{"compound": "Ta2Si", "space_group": "Pnma", "system": "(100) surface, 13.4 Å film", "method": "PBEsol", "computed band gap [eV]": 0.00, "expt.": "bulk Ta2Si (I4/mcm): band gap 0 eV (metallic, no gap)"}
{"compound": "Pb3Sn2HgTe6", "space_group": "Pm", "system": "neutral H interstitial, 24-atom cell", "method": "HSE06", "average DOS within approximately ±0.4 eV of the Fermi level [states/eV per atom]": 0.175}
{"compound": "Ba-Sr-Ga-Al compound BaSr2Ga2Al3", "space_group": "No. 194", "system": "Hg_Ga, substitution level 1/8", "method": "BEEF-vdW", "average DOS within approximately ±0.4 eV of the Fermi level [states/eV per atom]": 0.453}
{"compound": "MoPd2Ge3", "space_group": "Pmc21", "system": "(010) surface, 9.3 Å film", "method": "HSE12s", "average DOS within approximately ±0.2 eV of the Fermi level [states/eV per atom]": 0.458}
{"compound": "Mg-Y-Au compound MgY2Au", "system": "(110) slab, thickness ~8 Å, Pd replacing the outermost Au atoms", "method": "HSE06", "computed band gap [eV]": 0.00}
{"compound": "Li-Zr-Cu-Au compound LiZrCu2Au2", "space_group": "No. 44", "method": "r2SCAN", "atomic volume [Å³/atom]": 16.2}
{"compound": "Ir-Rh-Pd compound IrRhPd", "space_group": "No. 164", "system": "(0001) slab, 13.3 Å thin film", "method": "r2SCAN", "average DOS within approximately ±0.2 eV of the Fermi level [states/eV per atom]": 1.256}
{"compound": "GaAlSSe2", "space_group": "No. 9", "system": "(010) slab, 17.2 Å thin film", "method": "PBEsol+D3(BJ)", "remark": "doubtful: it includes the strain energy of another functional's geometry", "specific surface energy [J/m^2]": 0.62}